When a top Si atom (originally bonded to 4 O) carrying 2 hfac (the surface has 2 H on its O atoms) on a-SiO₂ with 1.4 free OH/nm² (surface unit cell of 1.45 nm²) is calculated with r2SCAN+rVV10 (remark: a state may be metastable; another bridge of the slab opens too; one patch of a glass that a learned potential made; the site is in a strained three-membered ring; the surface is metastable, as it has a lower form), the q_Bader(Si) is 3.35 e, the total ligand charge from Bader analysis is -1.75 e, the distance the Si atom is displaced outwards is 0.29 Å, the shortest Si-surface bond distance, d_min is 1.68 Å and the remaining back-bond count of the Si atom to the surface is 2.